{"compound": "Σ3 (771)/(113)[1-10] asymmetric tilt grain boundary in fcc Ir", "method": "DFT-r2SCAN", "distance from the centre of the largest interstitial void to the nearest atomic nucleus [Å]": 2.08}
{"compound": "amorphous SiO2 with 4.1 OH per nm²", "system": "reaction O-H* + RuO4 → O-RuO3(OH)* at a full inhibitor layer of CF3COOH (bound by CF3COOH + OH* → C2O2F3* + H2O; 3.4 per nm²), less one molecule per cell,, 1.45 nm² cell", "method": "r²SCAN+rVV10", "remark": "not checked against measurements; one patch of a glass that a learned potential made; the slab has a lower form", "ΔE‡ relative to the separated reactants [eV]": 0.76, "activation energy Ea referenced to the adsorbed state [eV]": 1.29, "TS energy on the inhibited surface relative to that on the uninhibited surface, each at its best site [eV]": 0.13, "ΔEr for forming the adsorbed products from the non-interacting reactants [eV]": 0.59}